Computed values

compound; space group; case; method; remark; result
gas-phase reaction TiCp(OMe)3 + H2 → TiCpH(OMe)2 + MeOH; -; -; r2SCAN-D4//PBE0-D3(BJ); not checked against measurements; 298 K reaction enthalpy 129.0 kJ mol⁻¹
RhF3; R-3c; -; r2SCAN+rVV10//rev-vdW-DF2; not checked against measurements; "harmonic-phonon reaction free energy for formation from solid Rh and F2 gas (200 °C, 1 bar) -1.510 eV/atom; harmonic-phonon reaction free energy for formation from solid Rh and F2 gas (300 °C, 1 bar) -1.446 eV/atom; harmonic-phonon reaction free energy for formation from solid Rh and F2 gas (400 °C, 1 bar) -1.383 eV/atom"
one Li atom on free-standing graphene with a single C vacancy; -; -; r2SCAN+rVV10; not checked against measurements; trans-sheet penetration energy barrier measured from the as-landed position 2.77 eV
overlayer of atomic iodine on the Sc/Si-terminated (010) surface of ScSi (lattice parameters c < a < b); -; slab cell with a surface area of 1.16 nm²; optB88-vdW//rev-vdW-DF2; "not checked against measurements; at best metastable in rev-vdW-DF2; a forced packing, past saturation; the program warned about an electronic state"; adlayer formation energy per adsorbate at 7.7/nm², with gas-phase I2 as the reference state -1.91 eV